DFT results

## Cl1 Ga1 Se1 (Pnnm)
r2SCAN+rVV10 results
electron density-of-states effective mass: 0.34 mₑ
minimum directional electron effective mass: 0.20 mₑ
electron effective mass in the heaviest direction: 0.54 mₑ
vertical energy gap from the conduction band edge to the next band up: 0.57 eV
hole density-of-states effective mass: 4.63 mₑ
hole effective mass in the lightest direction: 1.30 mₑ

## defect chalcopyrite cadmium indium telluride
r²SCAN results
electron density-of-states effective mass: 0.13 mₑ
minimum directional electron effective mass: 0.12 mₑ
electron effective mass in the heaviest direction: 0.20 mₑ
vertical energy gap from the conduction band edge to the next band up: 0.60 eV
hole density-of-states effective mass: 1.15 mₑ
hole effective mass in the lightest direction: 0.47 mₑ
measured: electron mass 0.15 m_e (approximate, thermoelectric power)

## hexagonal GST (P-3m1)
r2SCAN+D4 results
electron density-of-states effective mass: 0.89 mₑ
minimum energy separation to the next conduction band for states near the CBM: 0.00 eV
minimum directional electron effective mass: 0.13 mₑ
electron effective mass in the heaviest direction: 0.53 mₑ
vertical energy gap from the conduction band edge to the next band up: 0.37 eV
hole density-of-states effective mass: 0.14 mₑ

## Ag1 As1 Br6 Cs2 (Fm-3m)
r2SCAN+rVV10 results
electron density-of-states effective mass: 0.67 mₑ
minimum directional electron effective mass: 0.27 mₑ
electron effective mass in the heaviest direction: 0.27 mₑ
vertical energy gap from the conduction band edge to the next band up: 2.52 eV
hole density-of-states effective mass: 1.02 mₑ
hole effective mass in the lightest direction: 0.37 mₑ

## Cd2 Ge3 O8 (C2/m)
r²SCAN results
electron density-of-states effective mass: 0.27 mₑ
minimum directional electron effective mass: 0.26 mₑ
electron effective mass in the heaviest direction: 0.28 mₑ
vertical energy gap from the conduction band edge to the next band up: 3.98 eV
hole density-of-states effective mass: 3.73 mₑ
hole effective mass in the lightest direction: 1.16 mₑ

## thallium(I) iodide (Cmcm)
r2SCAN+rVV10 results
electron density-of-states effective mass: 0.57 mₑ
minimum directional electron effective mass: 0.25 mₑ
electron effective mass in the heaviest direction: 0.34 mₑ
vertical energy gap from the conduction band edge to the next band up: 0.63 eV
hole density-of-states effective mass: 1.04 mₑ
hole effective mass in the lightest direction: 0.34 mₑ

## lead cyanamide (P2_1/m)
r2SCAN+rVV10 results
electron density-of-states effective mass: 0.46 mₑ
minimum directional electron effective mass: 0.25 mₑ
electron effective mass in the heaviest direction: 0.70 mₑ
vertical energy gap from the conduction band edge to the next band up: 2.07 eV
hole density-of-states effective mass: 1.48 mₑ
hole effective mass in the lightest direction: 0.31 mₑ

## Ba2 Mg1 O6 Te1 (Fm-3m)
r²SCAN results
electron density-of-states effective mass: 0.37 mₑ
minimum directional electron effective mass: 0.38 mₑ
electron effective mass in the heaviest direction: 0.38 mₑ
vertical energy gap from the conduction band edge to the next band up: 2.80 eV
hole density-of-states effective mass: 7.01 mₑ
hole effective mass in the lightest direction: 2.12 mₑ

## Li5TaO5 (C2/m)
r²SCAN results
electron density-of-states effective mass: 2.14 mₑ
minimum directional electron effective mass: 0.56 mₑ
electron effective mass in the heaviest direction: 6.04 mₑ
vertical energy gap from the conduction band edge to the next band up: 0.34 eV
hole density-of-states effective mass: 6.37 mₑ
hole effective mass in the lightest direction: 1.36 mₑ

## chromium sesquisulfide (C2/m)
r2SCAN+rVV10 results
electron density-of-states effective mass: 2.11 mₑ
minimum directional electron effective mass: 0.16 mₑ
electron effective mass in the heaviest direction: 19.47 mₑ
vertical energy gap from the conduction band edge to the next band up: 0.73 eV
hole density-of-states effective mass: 1.58 mₑ
hole effective mass in the lightest direction: 0.68 mₑ

## barium iron tantalate (Fm-3m)
r²SCAN results
electron density-of-states effective mass: 7.54 mₑ
minimum directional electron effective mass: 3.19 mₑ
electron effective mass in the heaviest direction: 3.19 mₑ
vertical energy gap from the conduction band edge to the next band up: 0.02 eV
hole density-of-states effective mass: 2.61 mₑ
hole effective mass in the lightest direction: 1.07 mₑ

## Hf1 I1 P1 (Pmmn)
r2SCAN+D4 results
electron density-of-states effective mass: 4.11 mₑ
minimum energy separation to the next conduction band for states near the CBM: 0.00 eV
minimum directional electron effective mass: 0.66 mₑ
electron effective mass in the heaviest direction: 2.96 mₑ
vertical energy gap from the conduction band edge to the next band up: 1.13 eV
hole density-of-states effective mass: 0.29 mₑ

## silver gold chloride (AgAuCl2) (C2/m)
r²SCAN results
electron density-of-states effective mass: 0.57 mₑ
minimum directional electron effective mass: 0.28 mₑ
electron effective mass in the heaviest direction: 0.96 mₑ
vertical energy gap from the conduction band edge to the next band up: 3.24 eV
hole density-of-states effective mass: 2.89 mₑ
hole effective mass in the lightest direction: 0.80 mₑ

## I1 Mn1 O6 Tl1 (P312)
r2SCAN+U results
electron density-of-states effective mass: 6.50 mₑ
minimum energy separation to the next conduction band for states near the CBM: 0.08 eV
minimum directional electron effective mass: 4.53 mₑ
electron effective mass in the heaviest direction: 6.93 mₑ
vertical energy gap from the conduction band edge to the next band up: 0.32 eV
hole density-of-states effective mass: 0.87 mₑ

## barium silver telluride (Ba3Ag2Te4) (Cm)
r2SCAN+rVV10 results
electron density-of-states effective mass: 0.56 mₑ
minimum directional electron effective mass: 0.19 mₑ
electron effective mass in the heaviest direction: 3.75 mₑ
vertical energy gap from the conduction band edge to the next band up: 0.41 eV
hole density-of-states effective mass: 1.08 mₑ
hole effective mass in the lightest direction: 0.65 mₑ

## cesium manganese chromium bromide (CsMnCrBr6) (F-43m)
r2SCAN+U+rVV10 results
electron density-of-states effective mass: 0.58 mₑ
minimum energy separation to the next conduction band for states near the CBM: 1.51 eV
minimum directional electron effective mass: 0.44 mₑ
electron effective mass in the heaviest direction: 0.44 mₑ
vertical energy gap from the conduction band edge to the next band up: 1.72 eV
hole density-of-states effective mass: 4.41 mₑ